First-principles data

According to BEEF-vdW + harmonic transition-state theory on rescaled rev-vdW-DF2 geometries and vibrations, H penetration into Pd(111) (hydrogen coverage 1.7 nm⁻², from the most favorable site at most 2.15 Å beneath the surface to the most favorable one 2.15–4.3 Å beneath it, neglecting quantum tunneling) has a log10 k (k in s⁻¹) at 200 °C of 9.8, a log10 k (k in s⁻¹) at 300 °C of 10.4 and a log10 k (k in s⁻¹) at 400 °C of 10.8.
At the transition-state theory on rev-vdW-DF2//r2SCAN+rVV10 level, tricarbonyl(trimethylenemethane)ruthenium adsorbed on a full inhibitor layer of butanal (bound by butanal → C4H7O* + ½ H2; 5.6 per nm²) on bare TiN(100) (1.78 nm² cell, gas at 10 Pa) (remark: not checked against measurements; its electronic state is in doubt; with estimated vibrations) shows a base-10 logarithm of the equilibrium fractional coverage of the intact adsorbate at 250 °C, without reactions of -10.7.
At the r2SCAN+rVV10 level, the reaction Si-N + H2O → Si-OH + H-N of one molecule with one Si-N bond in a-SiCN:H with 21 at.% H (modeled as Si46N32C26H28) (one representative 1.79 Å bond, attacked Si coordinated by 3 N and 1 C, leaving N by 3 Si at 116° and 120° to that bond) (remark: the glass is a bond-switching model; this glass's gap and easiest reactions may be those of defects) shows a ΔE_ZPE (free gas + empty glass → pre-reactive complex) of 0.10 eV.
At the RPBE on r2SCAN+rVV10 geometries level, one Re atom on free-standing monolayer h-BN with a divacancy (remark: not checked against measurements; assumes that the spin changes freely; leaving the opening costs more) shows a trans-sheet penetration energy barrier measured from the as-landed position of 1.04 eV.
According to RPBE//r2SCAN+rVV10, the ligand transfer F* + TiCl4 → Cl* + TiFCl3, which hands Cl to a top Hf atom (originally bonded to 6 F) on HfF4(100) (1.52 nm² cell) (remark: not checked against measurements) has an initial-state adsorption energy E_ads (negative values indicate binding) of 0.70 eV, a ΔE (separated reactants → separated products) of 0.11 eV, an E(adsorbed products) − E(separated reactants) of 0.93 eV and an E_des of the gaseous product of -0.82 eV.
At the rev-vdW-DF2 on r2SCAN+rVV10 geometries level, one Kr atom in Si40O40N18C10H14 model of amorphous SiOCN with 11 at.% hydrogen (most favorable site in one cell, center to nearest glass atom 2.85 Å before insertion, shortest contact after insertion 2.85 Å for Kr–H) (remark: not checked against measurements; the glass is a bond-switching model) shows a solution energy (relative to the free gas, negative if bound) of -0.24 eV.
According to TASK on r2SCAN geometries, B-doped SiGe (F-43m, 3.7×10²⁰ cm⁻³, 1.56% of Ge sites substituted) (ordered alloy phase, periodic dopants in the neutral charge state, undoped r2SCAN lattice vectors, spin-orbit effects omitted) (remark: not checked against measurements) has a VBM shift upon doping, with host-core alignment of 0.037 eV, an unfolded spectral weight of the valence band maximum of 99 %, a B contribution to the valence band maximum of 0.9 %, a doping-induced conduction band edge shift (aligned at the host cores) of 0.022 eV, a Bloch spectral weight of the CB edge of 99 % and a B-projected weight of the conduction-band edge of 0.2 %.
According to transition-state theory on r2SCAN+rVV10, tricarbonyl(2,3-dimethylbutadiene)ruthenium adsorbed on bare Pt(111) (1.07 nm² cell) (remark: its electronic state is in doubt; the adsorbed molecule has a nearly broken bond) has an Arrhenius activation energy Ea,des for desorption of the intact molecule, T = 250 °C of 3.07 eV, a lg(A/s⁻¹) for desorption of the undissociated molecule, T = 250 °C of 20.0, a log10[k_des,mol (s⁻¹)] at 150 °C of -16.6, a log10[k_des,mol (s⁻¹)] at 250 °C of -9.5, a log10[k_des,mol (s⁻¹)] at 350 °C of -4.8 and a log10[k_des,mol (s⁻¹)] at 450 °C of -1.4.
According to TASK, a Si-site vacancy near SiO2 on Si(001), model #3 (3.4 Å from interface 1 on the Si side) (remark: one site in one model; one charge is only metastable; includes a wider rearrangement of the stack; the same calculation in HSE06 missed its lab check) has a thermodynamic transition level ε(-1/-2) relative to the Si valence band maximum of 1.17 eV.
At the rev-vdW-DF2 level, the reaction Ru(CH2CHCH2)2(cod)* + O* → Ru(CH2CHCH2)(CH2CCH2)(cod)* + OH* on Ru(0001) (cod: 1,5-cyclooctadiene) (remark: this method puts whole depositions too far uphill; a bond is so stretched that an adsorbate may be little more than its pieces) shows a ΔE of reaction with adsorbates at infinite separation of -1.39 eV.
According to LDA, P21/c-phase ZrO2 with 3.12% of cation sites Al, 3.12% of cation sites Ga and 1.56% of O sites vacant to compensate charge (cell and ions relaxed to zero stress, single Zr30AlGaO63 SQS cell) has a mean static k value at fixed strain of 19.2, a smallest principal value of εr^S (static) of 16.1, a median principal value of the static relative permittivity tensor, constant strain of 20.0 and a highest principal static relative permittivity at constant strain of 21.5.
According to HSE06 ΔSCF, an O atom (bonded to 2 Si at 1.62 to 1.67 Å with an angle of 144°; 3.0 Å from the defect's centre; 1.0 Å into the amorphous SiO2 from the Si/SiO2 interface at the channel's upper face) at a Si dangling bond (backed by three Si) (charge 0; spin moment 1 μB; 0.8 Å into the Si from the Si/SiO2 interface at the channel's upper face) in a stack of HfO2/SiO2 on Si(001) (model 2) (remark: atoms' shifts narrowly missed their lab check; one small model of the interface; the mean of any spin-split line) has an O 1s CLS vs. the average BE in the interior of the defect-free a-SiO2 layer atop the channel of -0.95 eV.